Simulation summary

We ran DFT (PBEsol) on Ta occupying Si sites at the (131) twin plane in C54 TiSi2 (1.37 solute atoms per nm², with a the shortest axis and c the longest) (remark: not checked against measurements) and found that its segregation energy from the same sort of site in bulk TiSi2 (negative if bound) at the most stable site is -0.99 eV.